Formula, Symmetry, System, Theory, Remark, Result, experiment
Ag₂AuSb₃, "Amm2, #38", -, DFT (LDA), -, density 9.885 g/cm³; mean distance to the nearest neighbour 2.873 Å; lattice constant a 4.048 Å; lattice constant b 3.888 Å; lattice constant c 16.61 Å; mean distance from the Sb site to its 12 nearest neighbours 3.234 Å, -
InScSe₂Te, -, nanosheet, hybrid DFT (HSE06), doubtful, ionization potential 6.21 eV, -
ZrAl3-type InPd₃, "I4/mmm, #139", "initial symmetry I4/mmm, configuration 1", DFT (r2SCAN), -, bulk modulus 161 GPa, -
In5GaTe6, -, sheet, DFT-PBEsol, -, ionization potential 5.47 eV, -
CdSnTe₂, "P6̄m2, #187", pressurized to 2 GPa, rev-vdW-DF2, -, density of states within about 0.2 eV of the Fermi level 0.358 states/eV per atom, -
WC-type TaN, -, -, DFT (LDA), -, formation energy -1.57 eV/atom, TaN (phase not stated): formation enthalpy -58.2 kcal/mol (298 K)
HfSiO₄, "P2₁, #4", biaxially strained by -3% in the (001) plane, DFT-PBEsol, -, longest distance from Hf to its first shell of neighbours 1.945 Å; strain normal to the (001) plane -0.093 %, -
Ni₆VNb, "C2/m, #12", uniaxial [001] strain of +2%, MACE-MPA-0 (machine-learned potential), -, volume 12.1 Å³/atom, -
Ni₂Pd₂GeSi₃, "Pm, #6", sheared by +1.5% between the [010] and [100] axes, DFT-PBE, -, mean distance to the nearest neighbour 2.358 Å; shortest distance from Pd to its first shell of neighbours 2.403 Å; longest distance from Pd to its first shell of neighbours 2.904 Å, -
TaSbO5, I4mm, -, DFT-PBE, -, volume 18.9 Å³/atom, -
Pd₂PtZrGe₂, "P2/m, #10", -, PET-OMAD-S (machine-learned potential), without LO-TO splitting, highest zone-center phonon 234 cm-1, -
InCr₂LiF₈, "I422, #97", ferromagnetically ordered, DFT-PBE, -, magnetic moment 0.67 μB/atom, -